## methylated amorphous SiO2 (a model of SiOCH), with 2.8 Si-CH3 and 1.4 OH per nm², reaction O-H* + SiHCl3 → O-SiHCl2* + HCl, 1.45 nm² cell, gas at 10 Pa
transition-state theory on ωB97M-V//r2SCAN+rVV10 results
remark: r2SCAN+rVV10 missed its lab check on sticking probabilities; a higher saddle may lie on the way; one patch of a glass that a learned potential made; the slab may have a lower form
Arrhenius activation energy at 250 °C, relative to the adsorbed state: 0.93 eV
common logarithm of the forward reaction rate coefficient (per second, from the adsorbed state) at 250 °C: 2.3
common logarithm of the rate coefficient for the reverse process (per second) at 250 °C: -0.6
log10 of the reactive sticking probability at 250 °C: -9.5